DFT results

When rhombohedral B₁₀N₂Zr₇ (R-3m) is calculated with r2SCAN meta-GGA, the theoretical density is 6.35 g/cm3, the energy above the convex hull of competing phases is 6 meV/atom, the cohesive energy (E_coh) is 7.10 eV/atom and the Fermi-level density of states is 0.12 per eV per atom.